Calculated properties

Formula & Functional & Remark & Segregation energy referenced to the identical defect in bulk WSi₂ (negative values favor segregation) [eV] \\
\hline
diffusion of the interstitial N along the (114)[1-10] symmetric tilt grain boundary in C11b WSi2 & r2SCAN & not checked against measurements & -2.56 \\